crystal  symmetry  case  functional  result
Gd2CuS2Te2O14  P-1, #2  neutral oxygen vacancy (VO) (site 7 of 7), calculated in a cell of 42 atoms  HSE06  computed gap between filled and empty levels 3.846 eV; net spin moment of the cell 30 μB; largest spin moment on one atom 6.942 μB
CdAl4Sb4S  R3m, #160  selenium-on-antimony substitution (SeSb) (site 3 of 4), substituted fraction x = 1/16  B1WC  computed gap between filled and empty levels 0.000 eV
ZrSnS3Se  Imm2, #44  neutral tin vacancy (VSn), calculated in a cell of 24 atoms  optB86b-vdW  computed gap between filled and empty levels 0.026 eV
Cs2Sr2PAs  P4mm, #99  silicon-on-arsenic substitution (SiAs), with 12.5% silicon  r2SCAN  computed gap between filled and empty levels 0.572 eV
InGa3Al4As8  Pm, #6  neutral arsenic on the gallium site (AsGa) (site 1 of 3), calculated in a cell of 32 atoms  r2SCAN  computed gap between filled and empty levels 0.000 eV
Ge2Sb4STe7  Cm, #8  neutral sulfur on the germanium site (SGe) (6-fold site), calculated in a cell of 42 atoms  HISS+SOC  computed gap between filled and empty levels 0.115 eV
HfSn4Se10  P-3m1, #164  arsenic-on-selenium substitution (AsSe) (site 3 of 5), substituted fraction x = 1/30  LDA  computed gap between filled and empty levels 0.000 eV
Sb2Se  P-3m1  -  HSE06+D3(BJ)  computed gap between filled and empty levels 0.000 eV